Computed values

Crystal, Space group, System, Theory, Remark, Result
bismuth pentafluoride, "I4/m, tetragonal", -, rev-vdW-DF2, -, formation energy per atom -1.8 eV per atom
Cu2ZnGeO4, Pc, -, r2SCAN, -, computed band gap 0.3 eV
Sr2(TeO3)Br2, P1, -, DD-r2SCANH with spin-orbit coupling, -, computed band gap 6.4 eV
BaRhPdAs2, "I-4m2, tetragonal", -, PBEsol, -, density 7.76 g/cm^3; N(EF) 0.86 per eV per atom
ZrP2S6, "P42/m, tetragonal", -, HSE06+D3, -, formation energy per atom -0.8 eV per atom
Li7Mg4Cu7Sb2, P-3m1, -, "r2SCAN, from the optical spectrum", -, intraband plasma frequency 4.01 eV
Na4Sn3F10, "C2/c, monoclinic", -, r2SCAN, -, computed Kane energy at the minimum direct band gap 0.18 eV
wolframite-type gallium tantalate, -, -, r2SCAN, -, density 8.22 g/cm^3; energy relative to competing phases -15 meV atom⁻¹; cohesive energy Ec 6.38 eV per atom
CsVWO6, "Cm, monoclinic", -, r2SCAN, without LO-TO splitting, maximum zone-center phonon frequency (no LO-TO splitting) 990 cm-1
ThTe2BrCl, "P-1, triclinic", -, r2SCAN+D4, -, computed Kane energy at the minimum direct band gap 0.03 eV
PtGaAl, "F-43m, cubic", -, PBE, -, density 9.11 g/cm^3; energy relative to competing phases 13 meV atom⁻¹; cohesive energy Ec 4.60 eV per atom; N(EF) 0.39 per eV per atom
SrRh2SnO6, "C2/m, monoclinic", temperature: 300, "Boltzmann equation in PET-MAD, on a structure that the potential relaxed and DFT didn't", -, "proportion of lattice thermal conductivity due to interband phonon tunnelling at 300 K (Boltzmann transport, machine-learned interatomic potential) 2 %; relative contribution of four-phonon processes to the scattering of heat-carrying modes at 300 K, from the Boltzmann transport equation with a machine-learned potential 5 %; phonon mean free path at which the normalized cumulative κL reaches 0.5 (BTE with an MLFF, T = 300 K) 28.3 nm"